First-principles data

NaSbSe2 (R-3m), +1.5% biaxial strain in the (11-20) plane, other dimensions held; DFT-PBEsol; E(ε) − E(0): 3.123 meV atom⁻¹; ⟨σ∥⟩ (tension positive): 1.269 GPa
SrTiSi2O7 (#63), uniaxially strained by +0.75% along [001]; DFT (r2SCAN); E(ε) − E(0): 0.573 meV atom⁻¹; axial stress under uniaxial loading (tensile positive): 1.960 GPa
ordered Mg0.5Zn0.5Te (#115), uniaxially strained by -1.2% along [001]; TM; E(ε) − E(0): -0.202 meV atom⁻¹; axial stress under uniaxial loading (tensile positive): -0.401 GPa
AlBN2 (#160), (0001)-plane biaxial strain: +3%; DFT-PBEsol; E(ε) − E(0): 24.42 meV atom⁻¹; ⟨σ∥⟩ (tension positive): 15.25 GPa
Sr2SnO4 (distrontium stannate) (#64), (100)-plane biaxial strain: -3%; rigid-ion Morse (force field) (remark: doubtful); E(ε) − E(0): 19.70 meV atom⁻¹; ⟨σ∥⟩ (tension positive): -7.368 GPa
ordered Cs0.2K0.8H (#12), (001)-plane biaxial strain: -1%; DFT (LDA); E(ε) − E(0): 0.463 meV atom⁻¹; ⟨σ∥⟩ (tension positive): -0.351 GPa
Mg4GeSe5 (#87), under biaxial strain of +1.5% in the (001) plane, other dimensions fixed; DFT (LDA); E(ε) − E(0): 4.549 meV atom⁻¹; ⟨σ∥⟩ (tension positive): 2.419 GPa
ordered In0.6Al0.4P0.4As0.6 (#160), (0001)-plane biaxial strain: -1%; GFN1-xTB (tight binding); E(ε) − E(0): 1.639 meV atom⁻¹; ⟨σ∥⟩ (tension positive): -1.050 GPa